Calculated properties

According to r2SCAN, intermetallic FeIrRh3 [#8] (remark: not the ground state) has a calculated density of 13.57 g/cc, an avg. NN distance rNN of 2.652 angstrom, a cell length a of 8.450 angstrom, a length of lattice vector b of 3.811 angstrom, a c-axis lattice parameter of 5.976 angstrom and a cell angle beta (conventional cell) of 134.9 deg.
At the LDA level, the barium iridium gold nitride Ba2IrAuN [#123] shows a D(E) averaged from about 0.2 eV below to about 0.2 eV above EF of 0.354 states/eV per atom.
According to r2SCAN, B5P3Sb2 [#160] (under biaxial strain of +3% in the (0001) plane, other dimensions fixed) has a frequency of the lowest Γ-point optical mode (negative values denote imaginary frequencies) of 84.04 cm-1.
According to MACE-MPA-0 (machine-learned potential), the barium silver gold oxide Ba2AgAuO4 [#12] has a Debye temperature from elastic constants of 234.7 K.